Ba4Ca2SnGeTe8 (C2/m)
functional: PBE0-1/3
remark: doubtful: it includes the strain energy of another functional's geometry
energy of mixing from Ba2CaSnTe4 and Ba2CaGeTe4 in the P2/m structure: 1.952 meV/atom